First-principles data

- glassy InGaZnO4, O atom (neighbours Zn at 1.87 Å (which has 4 O), Zn at 1.90 Å (3 O), In at 2.04 Å (6 O); 3.32 Å from the defect) at an O vacancy (charge +1; the missing O was bonded to 2 In and 2 Zn; nearest metals Zn at 1.9 Å, In at 2.1 Å, In at 2.4 Å, Ga at 3.0 Å and Zn at 3.4 Å): r2SCAN meta-GGA (remark: a learned potential made the glass; it may ionize in a larger cell; this form is never the stable one in HSE06) integrated s spin density within the atom's PAW sphere 0.006 electrons, p component of the local spin magnetization in the PAW sphere 0.040 electrons